Within PBEsol, BaHfV2O7 in Imma is found to have a magnetic moment per atom of 0.18 Bohr magnetons per atom.
Within HSE06@PBE, cristobalite-like BPO4 is found to have a calculated VBM–CBM gap of 9.57 eV.